Computed values

We ran r²SCAN on PbMnRh2 [Fm-3m] and found that its 450 nm reflectance is 42 %, its 550 nm reflectance is 46 %, its 633 nm reflectance is 49 % and its 650 nm reflectance is 49 %. We ran r²SCAN+rVV10 shifted to the HSE06 gap on C26H26Br2CuN6O2S2 [P-1] and found that its calculated onset–gap separation (E_onset − E_gap) is 1.00 eV, its lowest photon energy with direct absorption coefficient α_dir ≥ 10 μm⁻¹ is 4.91 eV, its α_direct at λ = 589 nm is 0.00 per μm and its ideal solar cell efficiency for a 0.5 μm thick absorber with direct absorption only is 2.3 %. We ran r²SCAN on VTiSb [Pmmn] and found that its N_3d(E_F) of Ti in states/(eV·Ti atom) is 0.78, its N_3d(E_F) of V in states/(eV·V atom) is 0.30, its N_5s(E_F) of Sb in states/(eV·Sb atom) is 0.007 and its N_5p(E_F) of Sb in states/(eV·Sb atom) is 0.080. We ran r²SCAN on SnIrCe [P-62m] and found that its shear modulus G is 53.2 GPa, its Young's modulus (Y) is 140 GPa, its Poisson ratio (ν) is 0.31, its mass per unit volume is 11.4 g/cm^3, its incompressibility K is 124 GPa and its universal anisotropy index A^U is 0.02. We ran r²SCAN on Pd3CoSc4 [P4/mmm] and found that its B_0 is 115 GPa. We ran r²SCAN on Gd4C2Cl3 [Pnma] and found that its average net Bader charge per Gd atom is 1.68 e, its average net Bader charge per C atom is -2.16 e and its average net Bader charge per Cl atom is -0.79 e. When TbSb2 [Cmce] is calculated with r²SCAN+rVV10, the D(E_F) is 0.25 per eV per atom. When Cu2TaHfGe4 [P4mm] is calculated with r²SCAN, the B_0 is 146 GPa. When Nb9Ta2 [C2/m] is calculated with r²SCAN, the λ_dip (reflectance) is 580 nm and the reflectivity at the dip is 50 %. We ran r²SCAN on Zn2Ca6Sr [C2/m] and found that its absolute value of the nuclear quadrupole coupling constant of zinc is 4.55 MHz and its frequency of the uppermost Zn NQR line is 1.25 MHz. When Al4AuY [Cmcm] is calculated with r²SCAN, the DOS(E_F) (with SOC) is 0.27 per eV per atom. When SnRhCoZr [F-43m] is calculated with r²SCAN, the volume is 16.5 Å³/atom. When chalcopyrite AlCuSe2 is calculated with r²SCAN shifted to the HSE06 gap, the n(0) is 2.52, the ion-clamped dielectric constant is 6.37, the real part of the complex refractive index at 589 nm is 2.71, the long-wavelength birefringence is 0.014, the optical anisotropy Δn (589 nm) is 0.001 and the lowest photon energy with direct absorption coefficient α_dir ≥ 1 μm⁻¹ is 2.43 eV. In the lab, AlCuSe2 (I-42d) shows a refractive index of 2.6 (chalcopyrite) and an electronic permittivity of 6.3 (298 K, from refractive index squared). We ran r²SCAN on In6Cu6Y [Immm] and found that its CIE 1976 lightness is 83, its colour parameter a* is -1, its yellowness (b*) is -2 and its chroma in the CIE L*a*b* colour space is 2. We ran r²SCAN+rVV10 on NiK2As2 [Cmcm] and found that its elastic stiffness constant C11 is 46.3 GPa, its elastic stiffness constant C12 is 16.4 GPa, its elastic stiffness constant C13 is 10.0 GPa, its elastic stiffness constant C22 is 34.4 GPa, its elastic stiffness constant C23 is 26.7 GPa and its elastic stiffness constant C33 is 57.3 GPa. We ran r²SCAN on WCe3N6 [Cmc2_1] and found that its energy above hull (E_hull) is 0.0 meV atom⁻¹, its cohesive energy E_c is 6.29 eV atom⁻¹, its mass per unit volume is 7.61 g/cm^3 and its SOC-corrected formation energy is -1.425 eV atom⁻¹.